Computed values

Formula, Symmetry, Method, ΔEf [eV per atom]
Zn2AlO2N, Cmc21, HSE, -1.6
Nb3C2, R-3m, rev-vdW-DF2, -0.6
CdSb2F8, C2/m, optB86b-vdW, -2.4
Sb2OS2, P-1, HSE06+D3, -0.6
Fe6Ga, R-3m, r²SCAN, -0.1
Ac4N3, R-3m, r²SCAN, -1.1
Sc2GeO5, C2/c, r2SCAN+rVV10, -3.2
ScHfSn, P4/nmm, GGA-PBEsol, -0.5
Sb3AsS6, Pmn21, r2SCAN+rVV10, -0.3
RbCaZrF7, Cmcm, r²SCAN, -4.0
SrMn2F6, P-31m, r2SCAN+U, -3.4
Sr2Cu2O5, Pbam, HSE, -1.5
(CH3NH3)2HgBr4, Cmce, HSE06+D3, -0.4
Ca2GaSn, Amm2, r²SCAN, -0.7
Mo2CrB2, P4/mbm, r²SCAN, -0.4
ZnAlON, Pmc21, r²SCAN, -1.7